Calculated properties

formula  symmetry  system  functional  volume [Å³/atom]
tantalum niobium vanadium nitride (TaNb$_4$VN$_6$)  No. 123  at 5 GPa  DFT-PBEsol  10
NbNBr  No. 31  uniaxial strain ε = +1.5% along [100]  rev-vdW-DF2  22
Rb$_3$CsCl$_2$Br$_2$  No. 139  -  SevenNet-0 (machine-learned potential)  42
titanium arsenide  No. 225  biaxial ε$_∥$ = -1.5%, (001) plane  DFT-PBE  17